Simulation summary

RaPo3 (P4/mbm), Sb substituting for Po (6-fold site), 1 in 24 by r²SCAN (remark: doubtful: a missing or small moment may come from starting with too little spin, or none) -> calculated max. energy gap near EF 0.699 eV
Nb3S6Sn (P6_322), neutral Nb_i, 40-atom simulation cell by LDA -> N(E) within ~0.4 eV of EF 0.315 states/eV per atom
Ag2RaS4Sn (I222), (0 1 0) surface, 14.5-Å-thick slab by r²SCAN -> E_vac − E_VBM 5.44 eV
BST50 (R3m) by GGA-PBEsol (remark: doubtful: two programs disagree under PBEsol) -> GH 64.84 GPa, Young's modulus E in the Hill approximation 168.3 GPa, Hill-averaged Poisson ratio 0.297, vL (polycrystal) 6.310 km s⁻¹, transverse elastic wave velocity in the polycrystal 3.388 km s⁻¹, elastic Debye temperature θD 488.6 K
Al6Ge2Rh6Si (R-3) by MS0 (remark: doubtful: it includes the strain energy of another functional's geometry) -> ΔEf -0.79 eV/atom
Nb3Rh7 (C2/m), (1 0 0) surface, 20.6-Å-thick slab by HSE12s -> E_vac − EF 3.99 eV
AsBiPSbSc4 (Imma) by GGA-PBEsol -> N(E) within ~0.4 eV of EF 0.260 states/eV per atom, enthalpy of mixing ΔH_mix from the Imma end members Sc4PAsBi2 and Sc4PAsSb2 -11.34 meV/atom
Pb4SSe2SnTe2 (Amm2) by GGA-PBEsol -> atomic volume 29.6 Å³ per atom